DFT results

Crystal  System  Theory  Remark  Result
amorphous SiO2 surface with an OH density of 4.1 nm⁻²  reaction O-H* + MoCl5 → O-MoCl4* + HCl at a full inhibitor layer of HCOOH (bound by HCOOH + OH* → CHO2* + H2O; 4.1 per nm²), less one molecule per cell,, 1.45 nm² periodic slab, gas held at 10 Pa  transition-state theory on HSE06-D3(BJ)//r2SCAN+rVV10  not checked against measurements; one patch of a glass that a learned potential made; the slab has a lower form; with estimated vibrations  lg(r_net / s⁻¹) per site, competing pathways excluded, T = 250 °C -9.3; lg(r_net / s⁻¹) per site, competing pathways excluded, T = 400 °C -7.5; lg(r_net / s⁻¹) per site, competing pathways excluded, T = 550 °C -6.3
bare Si0.5Ge0.5(100), with buckled dimers (p(2×2))  reaction SiCl4 → SiCl3* + Cl*, 1.22 nm² cell, gas at 10 Pa  transition-state theory on r2SCAN+rVV10  this method missed its lab check on sticking probabilities; a by-product's leaving isn't counted; a lower path may exist; one random arrangement of the alloy; the saddle covers only part of the step; with estimated vibrations  lg(r_net / s⁻¹) per site, competing pathways excluded, T = 150 °C -0.2; lg(r_net / s⁻¹) per site, competing pathways excluded, T = 250 °C 0.1; lg(r_net / s⁻¹) per site, competing pathways excluded, T = 350 °C 0.3; lg(r_net / s⁻¹) per site, competing pathways excluded, T = 450 °C 0.4
amorphous Al2O3 with 7.2 OH per nm²  reaction [C6H5N]H* + Mo(NMe2)4 → [C6H5N]Mo(NMe2)3* + HNMe2 (Mo(NMe2)4 = tetrakis(dimethylamido)molybdenum) at a full inhibitor layer of aniline (bound by aniline + OH* → C6H6N* + H2O; 4.5 per nm²), less one molecule per cell,, 1.11 nm² cell, gas at 10 Pa  transition-state theory on optB88-vdW//r2SCAN+rVV10  not checked against measurements; an unconfirmed saddle; its electronic state is in doubt; one patch of a glass that a learned potential made; the separated products may be too high; the slab has a lower form; with estimated vibrations  lg(r_net / s⁻¹) per site, competing pathways excluded, T = 150 °C -23.3; lg(r_net / s⁻¹) per site, competing pathways excluded, T = 250 °C -19.9; lg(r_net / s⁻¹) per site, competing pathways excluded, T = 350 °C -17.5
bare a-HfO2  reaction MoOCl4 → MoOCl3* + Cl*, 1.19 nm² periodic slab, gas held at 10 Pa  transition-state theory on optB88-vdW//r2SCAN+rVV10  r2SCAN+rVV10 missed its lab check on sticking probabilities; an upper limit; no saddle was found; one patch of a glass that a learned potential made; other bonds change too; the adsorbed molecule has a nearly broken bond  lg(r_net / s⁻¹) per site, competing pathways excluded, T = 150 °C 4.2; lg(r_net / s⁻¹) per site, competing pathways excluded, T = 250 °C 4.2; lg(r_net / s⁻¹) per site, competing pathways excluded, T = 350 °C 4.1; lg(r_net / s⁻¹) per site, competing pathways excluded, T = 450 °C 4.1
clean Mo(110) surface  reaction [C2H5O]* + Mo(PhEt)2 → [C2H5O]Mo(PhEt)* + PhEt (Mo(PhEt)2 = bis(ethylbenzene)molybdenum) at a full inhibitor layer of ethanol (bound by EtOH → C2H5O* + ½ H2; 5.9 per nm²), less one molecule per cell,, 1.54 nm² periodic slab, gas held at 10 Pa  transition-state theory on optB88-vdW//r2SCAN+rVV10  not checked against measurements; a structure isn't fully relaxed; from a constrained structure, not a true saddle; the reference layer relaxed to a lower form; the separated products may be too high; with estimated vibrations  lg(r_net / s⁻¹) per site, competing pathways excluded, T = 150 °C -21.2; lg(r_net / s⁻¹) per site, competing pathways excluded, T = 250 °C -17.6; lg(r_net / s⁻¹) per site, competing pathways excluded, T = 350 °C -15.1
clean Ru(0001) surface  reaction [C4H9S]* + Ru(EtCp)2 → EtCp* + [C4H9S]Ru(EtCp) (Ru(EtCp)2 = bis(ethylcyclopentadienyl)ruthenium) at a full inhibitor layer of butanethiol (bound by BuSH → C4H9S* + ½ H2; 5.7 per nm²), less one molecule per cell,, 1.57 nm² periodic slab, gas held at 10 Pa  transition-state theory on r2SCAN+rVV10  not checked against measurements; an inhibitor lifts off the surface, over an unknown barrier; from a constrained structure, not a true saddle; includes a rearrangement of the surface; its electronic state is in doubt; the final products' energy is unknown; the top may be a constrained point on the way into the layer; with estimated vibrations  lg(r_net / s⁻¹) per site, competing pathways excluded, T = 150 °C -30.9; lg(r_net / s⁻¹) per site, competing pathways excluded, T = 250 °C -25.3; lg(r_net / s⁻¹) per site, competing pathways excluded, T = 350 °C -21.5
clean W(110) surface  reaction BuNH2 → C4H10N* + H* (by N-H scission; BuNH2 = butylamine), 1.13 nm² periodic slab, gas held at 10 Pa  transition-state theory on optB88-vdW//r2SCAN+rVV10  r2SCAN+rVV10 missed its lab check on sticking probabilities; with estimated vibrations  lg(r_net / s⁻¹) per site, competing pathways excluded, T = 150 °C 2.8; lg(r_net / s⁻¹) per site, competing pathways excluded, T = 250 °C 4.2; lg(r_net / s⁻¹) per site, competing pathways excluded, T = 350 °C 4.2; lg(r_net / s⁻¹) per site, competing pathways excluded, T = 450 °C 3.8
amorphous Si3N4 with surface densities of 4.3 NH2 and 4.3 NH per nm²  reaction [C4H10O3Si]H* + Ru(EtCp)2 → [C4H10O3Si]Ru(EtCp)* + EtCpH (Ru(EtCp)2 = bis(ethylcyclopentadienyl)ruthenium) at a full inhibitor layer of butyltrihydroxysilane (bound by Si(nBu)(OH)3 + NH2* → SiC4H11O3* + NH3; 3.4 per nm²), 1.16 nm² periodic slab, gas held at 10 Pa  transition-state theory on r2SCAN+rVV10  not checked against measurements; its edge-sharing tetrahedra may be unusually reactive; one patch of a glass that a learned potential made; the slab has a lower form; with estimated vibrations  lg(r_net / s⁻¹) per site, competing pathways excluded, T = 150 °C -26.6; lg(r_net / s⁻¹) per site, competing pathways excluded, T = 250 °C -21.8; lg(r_net / s⁻¹) per site, competing pathways excluded, T = 350 °C -18.5